Computed values

| crystal | symmetry | case | functional | remark | result |
|---|---|---|---|---|---|
| amorphous In-Ga-Zn-O (In:Ga:Zn = 2:1:3) | - | In atom (bonded to 5 O; 2.81 Å from the defect) at interstitial H (charge -1; as a hydroxyl; nearest metals Zn at 2.3 Å, In at 2.5 Å, Zn at 2.6 Å, In at 2.8 Å and In at 2.8 Å) | HSE06 on r2SCAN geometries | such values missed their lab check, which had only other elements; a learned potential made the glass; it may ionize in a larger cell; metals trap two of the electrons, and in HSE06 such forms are almost never as stable as charge +1 | ¹¹⁵In NMR quadrupolar coupling parameter C_Q -197 MHz |
| gas-phase dissociative ionization e⁻ + SiMe3(NEtMe) → SiMe3⁺ + NEtMe + 2 e⁻ | - | - | CCSD(T)//ωB97X-D3(BJ) | not checked against measurements | thermochemical threshold at 0 K 10.36 eV |
| Ti | P6_3/mmc, no. 194 | substitutional ruthenium dopant | r2SCAN | not checked against measurements | heat of solution of Ru from bulk ruthenium -0.47 eV |
| a-InGaO (In:Ga = 1:2) | - | O atom (bonded to 1 In and 2 Ga at 1.82 to 2.17 Å), pristine structure from quench run 8 | HSE06 on r2SCAN geometries | such values missed their lab check; a learned potential made the glass | ¹⁷O quadrupolar coupling constant C_Q 6.35 MHz |
| ZrSiO4 | I41/amd | P on Si's site next to P on Si's site, charge 0, Cs symmetry | PBEsol at r2SCAN's lattice | the structure may be metastable in r2SCAN | ⟨d(P–O)⟩ (4 neighbors, defect P with the smaller minimum P–O distance) 1.551 Å; ⟨d(P–O)⟩ (3 neighbors, defect P with the larger minimum P–O distance) 1.591 Å |
| BSG oxide with a 4:15 B-to-Si atomic ratio (simulation cell Si30B8O72) | - | one triplet O2 molecule, at one cell's bottleneck, in a ring of 6 Si, 2 B and 8 O atoms, centred 2.05 Å from the nearest atom of the undisturbed glass, closest contact O to O 2.43 Å, at the transition state | r2SCAN+rVV10 | the glass is a bond-switching model; the search can miss sites where the gas takes an electron or reacts | sum of the net Bader charges of the molecule's atoms -0.04 e; molecular spin moment ratio μ_mol/μ_free 0.98; internuclear distance of the molecule's bond 1.225 Å; maximum displacement d_max of any glass atom 0.41 Å; glass-network distortion energy ΔE_dist 0.40 eV |
| hydroxylated (0001) surface of α-Al2O3 with a bridging OH density of 15.3 nm⁻² | - | C atom (in a molecule with no bond to the surface; bonded to H and 2 N; C-N 1.33 to 1.34 Å) of intact adsorbed 1,2,4-triazole, at a coverage of 0.73/nm² | r2SCAN on r2SCAN+rVV10 geometries | - | ground-state Bader charge of C 1.08 e; C Bader charge (core-hole state, incl. hole charge) -0.20 e; adsorbate Bader electron gain in the core-hole state (overstates charge transfer) 0.08 |
| N on O's site near the interface of amorphous Al2O3 on amorphous InGaZnO4 | - | 0.4 Å into the amorphous Al2O3 from interface 2, at a site bonded to 2 Al + 2 In, Fermi level at the VBM of amorphous InGaZnO4, against N2 molecules and O2 molecules | r2SCAN | one site in one model; includes a wider rearrangement of the stack; not converged with the cell's size; not checked against measurements | defect formation energy E_f for q = +3 2.37 eV |
| polar Pca2₁ Hf0.5Zr0.5O2 containing Ga on 12.5% of cation sites together with compensating O-site vacancies on 3.12% of O sites | - | -2% biaxially strained (001) film, disorder represented by a single Hf14Zr14Ga4O62 SQS, concerted polarization flip via Pbcm as the oxygens pass between cations from one side of their plane to the other | r2SCAN+rVV10 | this method missed its lab check; includes an atom's hop to another site; real films switch at far lower fields | intrinsic coercive field from the maximum slope of the switching path, forward 13.8 MV/cm; intrinsic coercive field from max. dE/dP along the path, backward switching 11.3 MV/cm |
| hydroxylated C-type (bixbyite) In2O3(111) with 3.4 bridging OH per nm² | - | reaction O-H* + SiH2Cl2 → O-SiH2Cl* + HCl (first ligand exchange), in-plane supercell area of 1.78 nm² | HSE06-D3(BJ)//r2SCAN+rVV10 | not checked against measurements; includes a rearrangement of the surface | pre-reaction adsorption energy (negative = energetically favorable) -1.84 eV |
| Mg single atom on a free-standing 1H-MoTe2 monolayer with a single O-for-Te substitution in the top Te layer | - | - | HSE06+rVV10 on r2SCAN+rVV10 geometries | the same calculation in r2SCAN+rVV10 missed its lab check | binding energy at the most stable site, relative to the free atom (positive = bound) 1.30 eV; saddle-point energy for passing through, measured from the free-atom limit 1.17 eV; energy of the lowest-energy site referenced to the adatom on the pristine sheet -0.92 eV; saddle-point energy for permeation through the sheet, relative to an adatom on the pristine sheet 1.55 eV |
| m-HfO2 | - | yttrium replacing hafnium complexed with lithium in an interstitial position, q = 0 | r2SCAN | - | QTAIM charge of a single O atom 0.4 Å away from the defect centre -1.40 e; QTAIM charge of a single Hf atom 2.0 Å away from the defect centre 2.60 e; QTAIM charge of a single Hf atom 2.3 Å away from the defect centre 2.63 e; QTAIM charge of a single O atom 2.5 Å away from the defect centre -1.36 e; QTAIM charge of a single O atom 2.6 Å away from the defect centre -1.33 e; QTAIM charge of a single O atom 2.8 Å away from the defect centre -1.35 e |